Simulation summary

| compound | space group | theory | shear modulus [GPa] | Young's modulus [GPa] |
|---|---|---|---|---|
| RbBC7 | Ama2, no. 40 | r²SCAN+rVV10 | 66 | 164 |
| LuPtAu | P-62m | r2SCAN meta-GGA | 26 | 74 |
| half-Heusler MgNiSb | F-43m | r2SCAN meta-GGA | 49 | 126 |
| FeB-type ZrGe | - | r2SCAN meta-GGA | 76 | 191 |